Calculated properties

Within r²SCAN, with a whole hole, mercurous nitrate [No. 4] (element: N, hole: whole) is found to have a position of the first maximum in the first derivative of the full-core-hole N K-edge XAS spectrum of 404.6 eV, a N K-edge first-peak energy with a full core hole of 405.0 eV, a cross-section σ at the first nitrogen K-edge NEXAFS peak with a full 1s hole of 6.234 Mb and a position of the nitrogen K-edge absorption maximum in the full core-hole (FCH) approximation of 405.0 eV.